First-principles data

OH-covered a-SiO2 with 4.1 OH sites per nm², reaction O-H* + O-Pd(hfac)* → (O)2Pd* + Hhfac (later ligand exchange; following O-H* + Pd(hfac)2 → O-Pd(hfac)* + Hhfac; the grafted Pd is bonded to one O and one OH of the surface), calculated in a cell of 1.45 square nanometers by HSE06-D3(BJ)//r²SCAN+rVV10 (remark: may be largely strain; one patch of a glass that a learned potential made) => calculated gap of the thin slab with its surface states (after the step, with any gaseous product gone) 2.80 eV, highest occupied level of the slab (after the step, with any gaseous product gone, relative to vacuum) -7.98 eV, lowest unoccupied level of the slab (after the step, with any gaseous product gone, relative to vacuum) -5.18 eV
(0001) face of beta-Si3N4 bearing 6.0 fluorine atoms and 6.0 NH groups per square nanometer, etch step (*N)2(*NH)SiF + CF4(g) → (*N)2SiF2 + *NH(CF3) (CF4 breaking the Si-N back bond (to *NH)), computational cell spanning 1.50 nm² in the surface plane by HSE06-D3(BJ)//r²SCAN+rVV10 (remark: one edge is a state of the slab's back) => calculated gap of the thin slab with its surface states (before the step) 4.98 eV, highest occupied level of the slab (before the step, relative to vacuum) -6.93 eV, lowest unoccupied level of the slab (before the step, relative to vacuum) -1.95 eV, calculated gap of the thin slab with its surface states (with the products adsorbed) 4.99 eV
Cl-terminated Si0.5Ge0.5(100)-(2×1) with one Cl per dimer atom, etch step (*Si)2SiCl2 → the surface without it + SiCl2(g) (SiCl2 leaving; once the site has reacted with 1 HCl), at the Si that starts bonded to Cl at 2.06, Cl at 2.07, Si at 2.36 and Si at 2.38 Å, whose 2.36 Å bond breaks, whose 2.38 Å bond breaks, 1.22 nm² cell by HSE06-D3(BJ)//r²SCAN+rVV10 (remark: includes the strain of a crowded layer; its k-points omit Γ, so the gap may be too wide; one random arrangement of the alloy; other bonds change too) => calculated gap of the thin slab with its surface states (after the step, with any gaseous product gone) 1.07 eV, highest occupied level of the slab (after the step, with any gaseous product gone, relative to vacuum) -6.59 eV, lowest unoccupied level of the slab (after the step, with any gaseous product gone, relative to vacuum) -5.51 eV